Compound; Space group; System; Functional; Result
CrCo2; Cmcm, orthorhombic; +2% biaxial (001) strain at constant perpendicular cell length; r2SCAN-L; density of states N(E) averaged over approximately E_F ± 0.2 eV 1.198 states/eV per atom
Ti3Mo4; I4/mmm, tetragonal; in the unit cell of V3Mo4; PBEsol; density of states N(E) averaged over approximately E_F ± 0.2 eV 1.222 states/eV per atom
TiNb2Ru4Al; R-3m, rhombohedral; +2% isotropic strain within the (0001) plane; HSE06; "density of states N(E) averaged over approximately E_F ± 0.2 eV 0.231 states/eV per atom; strain energy 15.95 meV per atom; mean in-plane normal stress in the tension-positive convention 8.568 GPa"
Au3Cu3Sn2; Pmmm; -; WC; density of states N(E) averaged over approximately E_F ± 0.2 eV 0.336 states/eV per atom